First-principles data

At the r2SCAN with semicore states level, an O atom (bonded to 2 In, 1 Ga and 1 Zn at 1.93 to 2.24 Å) in a-InGaZnO4 (cooling rate 3 K/ps) (defect-free, melt-quenched sample 7) (remark: such values missed their lab check; a learned potential made the glass) shows a ¹⁷O quadrupole coupling constant (C_Q) of 3.16 MHz.